First-principles data

- NbCdI4 (C2/m): rev-vdW-DF2 (remark: doubtful: it includes the strain energy of another functional's geometry) E$_{f}$ -0.64 eV/atom
- Al2 Ir1 (Pmmm): PBEsol V/N 14.1 Å³ per atom